Computed values

1. Cs2TaBr6 (P-3m1): MS-PBEl density of states within about 0.2 eV of the Fermi energy 1.393 states/eV per atom